Calculated properties

r2SCAN gives Al1 Ga1 V1 Zn1 [I$\bar{4}$m2] (SL with (m, n) = (1, 1)) a volume of 14.1 Å³ per atom.
r2SCAN+rVV10 predicts that Hf1 S1 Se2 Ta1 Te1 [Pm] (SL with (m, n) = (2, 2)) has a volume of 24.0 Å³ per atom.
r2SCAN gives Ca4CdSn2 [R-3m] a volume of 31.5 Å³ per atom.
r2SCAN gives Co2 Cu1 Mo4 Ni1 [Pmm2] (SL with (m, n) = (2, 2)) a volume of 12.9 Å³ per atom.